Computed values

* Pd3NaGe2 in Imma: r²SCAN magnetic moment per atom 0.00 μB/atom
* Ga3Pt2Li2Si in P-4m2: r²SCAN bulk modulus B_0 125 GPa
* Ga2Zr9C6 in C2/m: r²SCAN shear modulus of elasticity 78 GPa, modulus of elasticity 192 GPa
* Zn2Rh3Ca in P6/mmm, (11-21) surface plane: GGA-PBEsol surface energy 1.53 J m⁻²
* Hf2Mg2C in P-3m1, face: (0 0 1): r²SCAN {0001} Wulff area fraction 36 %
* HfZrN2 in P4/mmm: r²SCAN ΔE_f -1.91 eV per atom
* Ga7As3O18 in P-1: r2SCAN+rVV10 ΔE_f -1.82 eV per atom
* Ni3Pd in P4/mmm: r²SCAN shear modulus of elasticity 80 GPa, modulus of elasticity 213 GPa
* Ru4PrCsSiAs3 in P4mm: r²SCAN cell volume per atom 21.4 Å³ per atom
* Ir2ZrSr4O9 in P321: r²SCAN ΔE_f -2.52 eV per atom
* InBi4K5Se2S8 in R-3m: r2SCAN+rVV10 ΔE_f -0.97 eV per atom
* BiMn2 in Cmcm: r²SCAN magnetic moment per atom 0.00 μB/atom